Simulation summary

With ωB97X-D3(BJ), we obtain for gaseous dmbd⁺ (doublet, cation of: 2,3-dimethyl-1,3-butadiene) a Hirshfeld partial charge of each CH2 moiety of 0.28 e, a Hirshfeld charge on each C atom that bears no H of 0.07 e, a Hirshfeld partial charge of each CH3 moiety of 0.16 e, a Hirshfeld Nα − Nβ for each CH2 group of 0.43, a Hirshfeld spin population on each C atom that bears no H of 0.05 and a Hirshfeld Nα − Nβ for each CH3 group of 0.02.